tetragonal O4STeZr3 (I4mm); r2SCAN+rVV10; calculated density: 6.04 g/cm^3; formation energy with respect to competing phases: 66 meV atom⁻¹; E_coh: 6.84 eV atom⁻¹
cubic Al2GdSc (Fm-3m); r2SCAN; calculated density: 4.96 g/cm^3; E_coh: 4.21 eV atom⁻¹; total density of states (TDOS) at EF: 0.28 per eV per atom
tetragonal LiNV (P4/nmm); r2SCAN; calculated density: 4.11 g/cm^3; formation energy with respect to competing phases: 307 meV atom⁻¹; E_coh: 4.36 eV atom⁻¹; total density of states (TDOS) at EF: 0.32 per eV per atom
Sr2CuO2Br2 (I4/mmm); r2SCAN; calculated density: 5.03 g/cm^3; formation energy with respect to competing phases: -27 meV atom⁻¹; E_coh: 4.45 eV atom⁻¹
monoclinic MnO11P3Sr2 (P21/c); r2SCAN+U; calculated density: 3.85 g/cm^3; formation energy with respect to competing phases: -7 meV atom⁻¹
LiAuCl2 (P42/mcm); r2SCAN+rVV10; calculated density: 4.56 g/cm^3; formation energy with respect to competing phases: 135 meV atom⁻¹; E_coh: 3.11 eV atom⁻¹
cubic Ni3S4U (Pm-3n); r2SCAN; calculated density: 6.99 g/cm^3; formation energy with respect to competing phases: 29 meV atom⁻¹; E_coh: 4.83 eV atom⁻¹; total density of states (TDOS) at EF: 0.40 per eV per atom
tetragonal C2NiU2 (I4/mmm), without spin polarization; r2SCAN; calculated density: 13.27 g/cm^3; E_coh: 6.36 eV atom⁻¹; total density of states (TDOS) at EF: 1.464 per eV per atom
LuCuSe2 (P3m1); PBE; calculated density: 7.25 g/cm^3; formation energy with respect to competing phases: 17 meV atom⁻¹; E_coh: 4.39 eV atom⁻¹; vs lab value: LuCuSe2 (trigonal, P-3): density = 7.35 g/cm³ (X-ray)
trigonal HfO6Sn2 (P-31m); r2SCAN; calculated density: 7.81 g/cm^3; E_coh: 5.74 eV atom⁻¹
tetragonal As2Co2MnNb (I-42d); PBE; calculated density: 7.63 g/cm^3; formation energy with respect to competing phases: 40 meV atom⁻¹; E_coh: 4.82 eV atom⁻¹; total density of states (TDOS) at EF: 0.42 per eV per atom
tetragonal Cd3Cs2Te4 (P42/mcm); r2SCAN+rVV10; calculated density: 5.49 g/cm^3; formation energy with respect to competing phases: 20 meV atom⁻¹; E_coh: 2.58 eV atom⁻¹; vs lab value: Cd3Cs2Te4 (phase not stated): density = 5.54 g/cm³
trigonal SbSe2Th (P-3m1); r2SCAN+rVV10; calculated density: 6.21 g/cm^3; formation energy with respect to competing phases: 137 meV atom⁻¹; E_coh: 5.03 eV atom⁻¹
tetragonal CCr2Si2U (P4/mmm); r2SCAN; calculated density: 8.35 g/cm^3; formation energy with respect to competing phases: -16 meV atom⁻¹; E_coh: 5.26 eV atom⁻¹; total density of states (TDOS) at EF: 0.45 per eV per atom
cubic Cu3Ga5Rh8 (Pm-3m); r2SCAN; calculated density: 10.74 g/cm^3; E_coh: 4.85 eV atom⁻¹; total density of states (TDOS) at EF: 0.525 per eV per atom
Na2PtH6 (P-31m); r2SCAN; calculated density: 4.12 g/cm^3; formation energy with respect to competing phases: 176 meV atom⁻¹; E_coh: 2.69 eV atom⁻¹
orthorhombic GaLaO5Sr2 (Fmmm); r2SCAN; calculated density: 5.84 g/cm^3; formation energy with respect to competing phases: 4 meV atom⁻¹; E_coh: 5.71 eV atom⁻¹
rhombohedral Ga2LaSi2 (R-3m); r2SCAN; calculated density: 5.00 g/cm^3; formation energy with respect to competing phases: 116 meV atom⁻¹; E_coh: 4.18 eV atom⁻¹; total density of states (TDOS) at EF: 0.23 per eV per atom
tetragonal CoNiSe2 (P4/nmm); r2SCAN; calculated density: 6.01 g/cm^3; E_coh: 3.83 eV atom⁻¹
monoclinic CoMnP8 (C2); r2SCAN+rVV10; calculated density: 4.12 g/cm^3; formation energy with respect to competing phases: 55 meV atom⁻¹; E_coh: 4.03 eV atom⁻¹
OsGe2 (Fm-3m); PBE; calculated density: 10.47 g/cm^3; formation energy with respect to competing phases: 279 meV atom⁻¹; E_coh: 5.08 eV atom⁻¹; total density of states (TDOS) at EF: 0.84 per eV per atom; vs lab value: OsGe2 (monoclinic, C2/m): density = 11.1 g/cm³ (pycnometric)
cubic InLuNi4 (F-43m); r2SCAN; calculated density: 10.51 g/cm^3; formation energy with respect to competing phases: -45 meV atom⁻¹; E_coh: 4.61 eV atom⁻¹; total density of states (TDOS) at EF: 0.77 per eV per atom
triclinic Ni2Sb9Sc9 (P-1), without spin polarization; r2SCAN; calculated density: 5.68 g/cm^3; E_coh: 4.46 eV atom⁻¹; total density of states (TDOS) at EF: 0.19 per eV per atom
monoclinic Ru3S3Sb2Te (Pc); PBE; calculated density: 7.42 g/cm^3; formation energy with respect to competing phases: 80 meV atom⁻¹; E_coh: 4.50 eV atom⁻¹
tetragonal CsF3Pd (I4/mcm), without spin polarization; r2SCAN+rVV10; calculated density: 5.78 g/cm^3; E_coh: 3.70 eV atom⁻¹; total density of states (TDOS) at EF: 0.107 per eV per atom
CsBaAuGe4 (P21/m); r2SCAN+rVV10; calculated density: 5.93 g/cm^3; E_coh: 3.69 eV atom⁻¹
hexagonal Ba2Br6Ra (P-62m); r2SCAN+rVV10; calculated density: 5.26 g/cm^3; formation energy with respect to competing phases: 10 meV atom⁻¹; E_coh: 4.20 eV atom⁻¹
hexagonal GaLi3Mg2 (P63/mmc); PBE; calculated density: 2.11 g/cm^3; formation energy with respect to competing phases: 36 meV atom⁻¹; E_coh: 1.89 eV atom⁻¹; total density of states (TDOS) at EF: 0.45 per eV per atom
orthorhombic BiIrS (Pca21), without spin polarization; r2SCAN+rVV10; calculated density: 12.26 g/cm^3; E_coh: 4.75 eV atom⁻¹; vs lab value: BiIrS (pyrite type, P213): density = 12.41 g/cm³ (298 K, ordered, X-ray density)
tetragonal Nd2PbPt2 (P4/mbm); PBE; calculated density: 11.91 g/cm^3; formation energy with respect to competing phases: -18 meV atom⁻¹; total density of states (TDOS) at EF: 0.55 per eV per atom
cubic Co4MgY (F-43m); r2SCAN; calculated density: 6.70 g/cm^3; E_coh: 4.19 eV atom⁻¹; total density of states (TDOS) at EF: 1.08 per eV per atom
trigonal CoO6Pa2 (P-3m1); r2SCAN+U; calculated density: 9.17 g/cm^3; formation energy with respect to competing phases: 55 meV atom⁻¹